First-principles data

With DFT-PBEsol, we obtain for the point defect Ag_Sc in wolframite-type scandium niobate (P2/c) (1 in every 4 substituted) a net spin moment of the cell of 2 μB and a largest spin moment on one atom of 0.733 μB. With r2SCAN+D3(BJ), we obtain for the neutral point defect N_i in Ba6Sr2Pd (Fm-3m) (36-atom host supercell) (remark: doubtful: the moment doesn't fit the electron count, so bands are partly filled on this k-mesh) a net spin moment of the cell of 2.25 μB and a largest spin moment on one atom of 0.039 μB. With DFT-r2SCAN, we obtain for the neutral point defect V_Ga (site 1 of 4) in ordered In0.375Ga0.5Al0.125Sb (Cm) (48-atom host supercell) (remark: doubtful) a net spin moment of the cell of 0.952 μB and a largest spin moment on one atom of 0.186 μB. Calculations on a neutral Sr vacancy in LiSr4B3N6 (Im-3m) (28-atom cell) with DFT-r2SCAN yield a net spin moment of the cell of 1.926 μB and a largest spin moment on one atom of 0.111 μB. With DFT-PBEsol, we obtain for the neutral point defect V_Ag in Fe2Pt9Ag (P4/mmm) (48-atom host supercell) (remark: doubtful) a net spin moment of the cell of 33.88 μB. With WC, we obtain for the point defect Pb_Li (site 1 of 2) in Li2MgMnF6 (R3) (1 in every 8 substituted) a net spin moment of the cell of 19 μB and a largest spin moment on one atom of 4.556 μB. Calculations on the point defect Hg_Al (site 6 of 6) in ordered AlP0.875As0.125 (Amm2) (1 in every 16 substituted) with DFT-PBEsol (remark: doubtful) yield a net spin moment of the cell of 0.084 μB and a largest spin moment on one atom of 0.019 μB. With rVV10, we obtain for the neutral point defect Ca_i in Ca2CdI6 (P-31m) (27-atom host supercell) (remark: doubtful) a net spin moment of the cell of 0.433 μB and a largest spin moment on one atom of 0.057 μB. With DFT-r2SCAN, we obtain for the point defect Ag_Ni in Ni3In (P63/mmc) (8.33% Ag-doped) (remark: doubtful) a net spin moment of the cell of 2.638 μB. With r2SCAN+rVV10, we obtain for the point defect I_Te (next to 1 Ag, 1 In and 2 Mn) in AgMnInTe3 (P1) (1 in every 18 substituted) (remark: doubtful: the moment doesn't fit the electron count, so bands are partly filled on this k-mesh) a net spin moment of the cell of 0.895 μB and a largest spin moment on one atom of 4.484 μB. Calculations on the point defect Te_I (site 2 of 2) in K2NaYI6 (R3) (1 in every 18 substituted) with DFT (LDA) yield a net spin moment of the cell of 1.001 μB and a largest spin moment on one atom of 0.395 μB. Calculations on the point defect Nb_Zr in magnesium hexafluorozirconate (MgZrF6) (Fm-3m) (1 in every 4 substituted) with DFT-PBEsol yield a net spin moment of the cell of 1 μB and a largest spin moment on one atom of 0.583 μB. Calculations on the neutral point defect V_Al (site 3 of 5) in ordered Ga0.375Al0.625As (Pm) (32-atom host supercell) with DFT-r2SCAN (remark: doubtful: the moment doesn't fit the electron count, so bands are partly filled on this k-mesh) yield a net spin moment of the cell of 1.37 μB and a largest spin moment on one atom of 0.264 μB. Calculations on the point defect N_O in a sheet of H2P2ZrO6 (1 in every 18 substituted) with DFT (LDA) yield a net spin moment of the cell of 1 μB and a largest spin moment on one atom of 0.756 μB. With WC, we obtain for the point defect Re_Zn in zinc telluride (ZnTe) (1 in every 16 substituted) a net spin moment of the cell of 0.999 μB and a largest spin moment on one atom of 0.741 μB. Calculations on the point defect As_Se (2-fold site) in Na2ZnGe2Se6 (Fmmm) (1 in every 24 substituted) with N12 yield a net spin moment of the cell of 1.002 μB and a largest spin moment on one atom of 0.329 μB. Calculations on a neutral H vacancy in KCrC4H4O10 (C2/m) (40-atom cell) with DFT-PBEsol yield a net spin moment of the cell of 5 μB and a largest spin moment on one atom of 2.408 μB. With AM05, we obtain for the point defect Ge_B (next to 1 F and 3 O) in BiB2O4F (P32) (1 in every 6 substituted) a net spin moment of the cell of 1 μB and a largest spin moment on one atom of 0.391 μB. With DFT-PBEsol, we obtain for the point defect Ga_Mg in akimotoite (magnesium metasilicate) (R-3) (1 in every 14 substituted) (remark: doubtful: the cell isn't fully relaxed) a net spin moment of the cell of 1 μB and a largest spin moment on one atom of 0.252 μB. With r2SCAN+rVV10, we obtain for the point defect Fe_Mg in geikielite (magnesium metatitanate) (1 in every 8 substituted) a net spin moment of the cell of 4 μB and a largest spin moment on one atom of 3.559 μB. With DFT-PBEsol, we obtain for the point defect Ti_Te (4-fold site) in digallium pentatelluride (Ga2Te5) (I4/m) (1 in every 40 substituted) a net spin moment of the cell of 2 μB and a largest spin moment on one atom of 1.516 μB. With TASK, we obtain for a neutral Sr vacancy in BaSrNCl (R3m) (28-atom cell) a net spin moment of the cell of 1.995 μB and a largest spin moment on one atom of 0.480 μB. Calculations on Br substituting for S (next to 2 Ba, 3 K and 1 Th) in K2BaThS4 (P2/m) (1 in 16) with DFT-r2SCAN (remark: doubtful: the moment doesn't fit the electron count, so bands are partly filled on this k-mesh) yield a net spin moment of the cell of 0.667 μB and a largest spin moment on one atom of 0.057 μB. With MS1, we obtain for the neutral point defect V_Zn in ordered Mg0.5Zn0.5O (P63mc) (32-atom host supercell) a net spin moment of the cell of 2 μB and a largest spin moment on one atom of 0.467 μB. Calculations on the neutral point defect V_Al in a sheet of aluminium oxychloride (AlOCl) (24-atom host supercell) with DFT-r2SCAN (remark: doubtful) yield a net spin moment of the cell of 3 μB. With PBEsol+SOC, we obtain for the point defect Mo_Ge in half-Heusler TiPtGe (F-43m) (1 in every 8 substituted) a net spin moment of the cell of 1.981 μB, a largest spin moment on one atom of 0.930 μB and a largest orbital moment on one atom, in size of 0.012 μB. With LDA+U, we obtain for the point defect Co_Ca in CaV2O5 (P21/m) (1 in every 4 substituted) a net spin moment of the cell of 3 μB and a largest spin moment on one atom of 2.627 μB. Calculations on the point defect Sn_Bi in K4Na2AsBi (P-6m2) (1 in every 4 substituted) with BLYP (remark: doubtful: the moment doesn't fit the electron count, so bands are partly filled on this k-mesh) yield a net spin moment of the cell of 1.248 μB and a largest spin moment on one atom of 0.418 μB. Calculations on the point defect Mn_Pt in platinum pernitride (PtN2) (Pa-3) (12.5% Mn-doped) with mBJ yield a net spin moment of the cell of 3 μB and a largest spin moment on one atom of 2.799 μB. With r2SCAN+rVV10, we obtain for the neutral point defect Pb_Se (site 3 of 4) in MgPb7Se8 (P-1) (32-atom host supercell) a net spin moment of the cell of 2 μB and a largest spin moment on one atom of 0.445 μB. With DFT-PBEsol, we obtain for Sb substituting for S (site 2 of 4) in Ag2ZnSiS4 (Pc) (1 in 16) a net spin moment of the cell of 1 μB and a largest spin moment on one atom of 0.206 μB. Calculations on the point defect P_Se in 1T-vanadium diselenide (1 in every 18 substituted) with HSEsol yield a net spin moment of the cell of 9.002 μB and a largest spin moment on one atom of 1.422 μB.